β-Si3N4(0001) with 6.0 NH2 and 6.0 NH per nm² and a NH2-for-Cl exchange density of 4.0 nm⁻², one impact of a neutral 25 eV Ar atom, incidence ⊥ surface, Cl 1.45 Å off the incident axis at height 0.3 Å, H 1.65 Å off it at depth 0.8 Å, slab T = 0 K, depth from the top host atom (+ below, − above) by r2SCAN molecular dynamics (remark: one trajectory, not a mean) -> E_kin,slab(t = 303.1 fs) 3.94 eV, E_kin,slab(t = 465 fs) 3.53 eV
Si(100)-(2×1) surface with all dimers doubly occupied by F (one per dimer atom), one impact of a neutral 75 eV Ar atom, impinging along the normal 0.1 Å from the top atom (F), path 0.11 Å from F raised 1.5 Å above the top and 0.60 Å from Si at the top, 0 K substrate, depth positive below the host's top atom, negative above by r2SCAN molecular dynamics (remark: one trajectory, not a mean) -> E_kin,slab(t = 451.6 fs) 12.49 eV, E_kin,slab(t = 577.6 fs) 11.27 eV
SiO2 α-quartz (0001) with 9.7 Q2 (geminal) silanols per nm², one impact of a neutral 25 eV Ar atom, θ = 0°, impact parameters 1.53 Å to the topmost O and 1.77 Å to H 0.1 Å below the top, T = 0 K, depth z positive into the slab from the highest host atom, z < 0 above it by r2SCAN molecular dynamics (remark: the total energy wasn't well conserved; one trajectory, not a mean) -> E_kin,slab(t = 33.9 fs) 6.11 eV, E_kin,slab(t = 46.9 fs) 9.41 eV, E_kin,slab(t = 106 fs) 10.76 eV, E_kin,slab(t = 163.2 fs) 10.23 eV, E_kin,slab(t = 212.1 fs) 8.25 eV, E_kin,slab(t = 248.9 fs) 8.15 eV